Calculated properties

When ordered Zn0.5Hg0.5S0.5Te0.5 (P3m1) is calculated with MACE-MPA-0 (machine-learned potential), the V/N is 28.4 Å3/atom.